First-principles data

[PBEsol+D3(BJ)] AuAgLa2O4 (P-1, #2), -1% uniaxial strain along [010] (remark: doubtful): hole conductivity effective mass (directional harmonic mean) = 0.870 m0
[r²SCAN] InGa3P2Sb2 (Cmm2), +3% uniaxial strain along [100], other dimensions held: E_strained − E_unstrained = 7.661 meV/atom, axial stress under uniaxial loading (tensile positive) = 3.194 GPa
[LAK] BaKAs (F-43m, #216), on the lattice of KBaSb: me* = 0.24 m0
[r²SCAN-L] Al3Ga2PdMg3 (P-62m, #189): ΔHf = -0.3 eV/atom
[r²SCAN] Sr2PtZn (R3m): unit-cell parameter a = 4.415 Å, c = 23.63 Å, ρ = 5.441 g/cm^3, ⟨dNN⟩ = 2.890 Å
[SevenNet-l3i5 (machine-learned potential)] AlW4Ti5 (P4/mmm, #123) (remark: without LO-TO splitting): top zone-centre optical mode = 291 cm^-1
[r²SCAN] Ga4NbZr (P6/mmm, #191): theoretical Eg = 0.0 eV
[r²SCAN] HgB2GeO6 (R-3, #148): ΔHf = -1.9 eV/atom
[HSE06] Bi2Ru (C2/m, #12): ΔHf = 0.1 eV/atom
[PBEsol+D3(BJ)] AuMgRbTe2 (I-4m2, #119) (remark: doubtful: the cell is unstable against strain in DFT): isotropic shear modulus μ (Hill approximation) = 14.24 GPa, Hill-averaged Young's modulus = 37.70 GPa, elastic stiffness c11 = 68.48 GPa, elastic stiffness c12 = 18.72 GPa, elastic stiffness c13 = 22.34 GPa, elastic stiffness c33 = 57.39 GPa
[HSE06] SrO (P6_3/mmc, #194): theoretical Eg = 4.5 eV; vs experimental value: SrO (Fm-3m): band gap = 6.0 eV
[PBEsol] HfO2 (Pbcn, #60), +0.75% uniaxial strain along [001]: E_strained − E_unstrained = 0.385 meV/atom, axial stress under uniaxial loading (tensile positive) = 1.590 GPa
[r²SCAN] ZnTiLa2As2O2 (P-4m2, #115): atomic volume = 19 Å3/atom
[PET-OMat-S (machine-learned potential)] Pd3ScB (Pm-3m, #221), on the lattice of LaPd3B: elastic stiffness c11 = 130.5 GPa, elastic stiffness c12 = 51.71 GPa, elastic stiffness c44 = -8.31 GPa
[EAM (force field)] Cu2NiCo3 (P4mm, #99) (remark: without LO-TO splitting): top zone-centre optical mode = 309 cm^-1
[SCAN] Sc4Sb3Se (Cmmm, #65): density of states within about 0.2 eV of the Fermi energy = 0.298 states/eV per atom